DFT results

When a neutral Se interstitial in Hf5S3Se5Te2 (P3m1) (45-atom cell) is calculated with HSE06+D3(BJ), the near-Fermi-level density of states (DOS, window half-width ≈ 0.4 eV) is 0.191 states/eV per atom.
We ran LDA on the (100) surface of MgAuZn2 (I4/mmm) (10.1 Å film) and found that its near-Fermi-level density of states (DOS, window half-width ≈ 0.2 eV) is 0.358 states/eV per atom.
We ran r²SCAN on B_i^{×} in Nb7Au (P4/mmm, #123) (supercell of 32 atoms, under gold-rich conditions) and found that its formation enthalpy is 0.53 eV.
When the (100) facet of CaVAs2O8 (C2/m, #12) (4.0-Å-thick slab) is calculated with GGA-PBEsol, the magnetic moment per atom is 0.08 μB/atom.